Simulation summary

compound & space group & functional & magnetocrystalline anisotropy K [MJ/m³] & magnetic anisotropy energy (MAE) [meV per magnetic atom] & anisotropy field [T] & dimensionless magnetic hardness (κ) & BH_max limit [kJ/m³] \\
\hline
Co3Sc3Zn8 & No. 71 & r2SCAN+SOC & 0.28 & 0.13 & 3.0 & 2.48 & 12 \\